With r²SCAN, we obtain for ZnGa₅Al₆ in C2/m, monoclinic a density of states at the Fermi level of 0.36 per eV per atom. With r²SCAN, we obtain for Hf₃Se₄ in C2/m, monoclinic a density of states at the Fermi level of 0.44 per eV per atom. Calculations on PaRuZn₂ in P2₁/m, monoclinic with r²SCAN yield a density of states at the Fermi level of 0.42 per eV per atom. With r²SCAN, we obtain for Sr9In3O2 in P-3m1 a density of states at the Fermi level of 0.63 per eV per atom.